Si(111) with each surface Si atom capped by one hydrogen atom, reaction Si-H* + AlMe3 → Si-AlMe2* + CH4 (ligand exchange on a hydrogen-ended surface), A_cell = 1.15 nm² by HSE06-D3(BJ)//r²SCAN+rVV10 (remark: its k-points omit Γ, so the gap may be too wide) → lowest unoccupied energy level of the product slab with respect to vacuum, without any gaseous by-product -3.20 eV